Calculated properties

According to optB86b-vdW, LaMgSb2 (Pbcm) has a formation energy of -0.8 eV per atom.
At the r2SCAN+rVV10 level, InSbS (C2/m) shows a formation energy of -0.4 eV per atom.
According to r²SCAN, Hf3RuOs2 (Cmmm) has a formation energy of -0.8 eV per atom.
According to r2SCAN+D4, trigonal lithium gold telluride Li₄Au₂Te₃ (P3̄m1) has a formation energy of -0.7 eV per atom.
At the r²SCAN level, orthorhombic Be₂PN₃ (Cmc2₁) shows a formation energy of -1.2 eV per atom.
At the r2SCAN+U level, CuTa2O6 (C2/m) shows a formation energy of -2.6 eV per atom.
According to HSE, tetragonal lithium copper hydride LiCuH₂ (P4̄m2) has a formation energy of -0.2 eV per atom.
At the r²SCAN level, orthorhombic Zr-Zn-In compound Zr₂ZnIn₃ (Cmmm) shows a formation energy of -0.4 eV per atom.
At the GGA-PBEsol level, tetragonal Sc-Mg-Re compound Sc₅MgRe₄ (P4/mmm) shows a formation energy of 0.1 eV per atom.
At the r2SCAN+rVV10 level, orthorhombic lanthanum ruthenium nitride La₄RuN₅ (Immm) shows a formation energy of -1.3 eV per atom.
According to r2SCANh, monoclinic lanthanum bismuth technetium oxide LaBiTc₂O₁₀ (Pc) has a formation energy of -1.8 eV per atom.
According to r2SCAN+D4, trigonal Ce₂CH₂ (P3̄m1) has a formation energy of -0.5 eV per atom.
At the r²SCAN level, tetragonal samarium bismuth telluride SmBiTe (P4/nmm) shows a formation energy of -1.3 eV per atom.
At the r²SCAN level, marcasite LiO2 (Pnnm) shows a formation energy of -1.0 eV per atom.
At the r²SCAN level, orthorhombic Pt-Au-Ga compound Pt₂Au₄Ga (Cmmm) shows a formation energy of -0.2 eV per atom.
At the HSE level, orthorhombic Sn₂SeS (Pmc2₁) shows a formation energy of -0.4 eV per atom.